First-principles data

With MACE-MPA-0 (machine-learned potential), we obtain for orthorhombic Sn7C (No. 38) a formation energy of 0.36 eV/atom.
Calculations on orthorhombic AuIn3 (No. 71) with GGA-PBEsol yield a formation energy of -0.06 eV/atom.